the reaction MoF2* → MoF* + F* on Mo(111); rev-vdW-DF2; length of the breaking Mo-F bond in the transition state 3.20 Å; magnitude of the TS imaginary frequency with the slab atoms held fixed 27 1/cm; total net Bader charge of the adsorbed species in the TS geometry -1.07 e; zero-point energy contribution to the forward activation barrier -0.01 eV